NiCo2Pt (P3m1), -2.4% uniaxial strain along [1-100] by MACE-MPA-0 (machine-learned potential) → energy relative to the unstrained cell 6.206 meV/atom, uniaxial stress, positive in tension -6.619 GPa
GeSb2Se2Te2, free-standing 2D crystal by rVV10 → mean electron mass 0.10 electron masses
Ni2Pt3Co (C2/m), +1.5% biaxial strain in the (001) plane by DFT-PBEsol → volume 13.2 Å³ per atom
Sn2ZrS6 (C2/m) by r²SCAN+D3(BJ) → lattice constant a 19.13 Å, lattice constant b 3.657 Å, lattice constant c 5.925 Å, density 4.175 g/cm³, mean distance to the nearest neighbour 2.559 Å, β of the conventional cell 91.13 °